HSE06@PBE predicts that hafnium germanate (space group #141) has a calculated band gap of 6.18 eV.
DFT-r2SCAN gives the neutral C self-interstitial in nickel carbide (space group #182) (24-atom cell, Ni-rich) a formation enthalpy of 0.71 eV.
GAM predicts that the (11-20) surface plane of rubidium scandium telluride (RbScTe2) (space group #194) (4.3 Å film) (remark: doubtful: it includes the strain energy of another functional's geometry) has a surface energy per unit area of 0.09 J m-2.
DFT-PBEsol gives manganese gallium germanide (MnGaGe) (space group #139) a mean density of states in a window of roughly ±0.2 eV centred on EF of 0.602 states/eV per atom, a spin polarization P close to the Fermi level of -55.37 %, a G_VRH of 67.41 GPa, a Hill Young's modulus EH of 172.9 GPa, a C11 of 186.3 GPa and a C12 of 121.9 GPa.
DFT-PBEsol predicts that a sheet of ZrTiI4 has an a-axis lattice constant of 3.677 Å, a lattice parameter b of 6.670 Å and a distance between the outermost atomic planes of 4.198 Å.
rVV10 predicts that the neutral Ga self-interstitial in ordered GaTe0.25Se0.75 (space group #11) (32-atom cell) has a calculated largest spacing between adjacent energy levels near the Fermi level of 0.382 eV and a calculated electronic gap between occupied and empty levels of 0.000 eV.
DFT-PBEsol gives Mg-site Cd in MgIn7 intermetallic (space group #225) (1 in 4) a substitution energy of 0.37 eV.
optB88-vdW gives the (100) surface plane of CaPtAuAl2 intermetallic (space group #129) (8.6 Å film) a workfunction of 4.11 eV.
PET-OMAD-S (machine-learned potential) gives a neutral In interstitial in CuIn2Bi2 (space group C2/c) (30-atom cell, from the pure elements) a formation enthalpy of 0.99 eV.
DFT-HSE06 gives the (110) surface plane of Y4RuCu3 intermetallic (space group #123) (9.6 Å film) (remark: doubtful: it includes the strain energy of another functional's geometry) a surface energy per unit area of 1.22 J m-2.
AM05 predicts that Ga-site Sn (site 2 of 4) in indium gallium aluminum phosphide (InGa4AlP6) (space group #25) (1 in 8) (remark: doubtful: it includes the strain energy of another functional's geometry) has a substitution energy of 1.73 eV.
DFT-PBEsol predicts that a (010)-oriented film of barium zinc phosphide (BaZnP) (about 12 Å thick (on the ordered crystal's own axes), with Cu for the outermost Zn) has an average nearest-neighbor distance ⟨dNN⟩ of 2.509 Å, a distance between the outermost atomic planes of 10.94 Å and a first-neighbor distance from a substitutional site to the film's host atoms of 2.162 Å.
DFT-PBEsol predicts that the (110) surface plane of NbPd intermetallic (space group #123) (5.9 Å film) has a workfunction of 4.39 eV.
MACE-MPA-0 (machine-learned potential) gives Ba2Mg2SiGe (space group Pmc21) a bulk modulus B of 35 GPa.
r2SCAN+SOC predicts that a neutral H interstitial in Mg2TaPd9 (space group P4/mmm) (24-atom cell) has a mean density of states in a window of roughly ±0.4 eV centred on EF of 0.593 states/eV per atom.
DFT-r2SCAN predicts that Zn-site Ga (site 1 of 4) in Ta3MoZn8 intermetallic (space group #156) (1 in 24) has a substitution energy of -0.36 eV.